PrRhGe [No. 62] by DFT (r2SCAN) → average Bader volume of Pr 19.9 Å³, average Bader volume of Rh 21.6 Å³, average Bader volume of Ge 19.4 Å³
Nb₃AlB₈ [No. 191] by DFT (r2SCAN) (remark: metallic, and in good metals electrons carry most of the heat) → Pugh's ratio B/G 1.51, longitudinal speed of sound 8.97 km/s, shear sound velocity 5.32 km/s, Debye sound velocity vD 5.89 km/s, θD 840 K, minimum lattice contribution to the thermal conductivity 2.5 W/m-K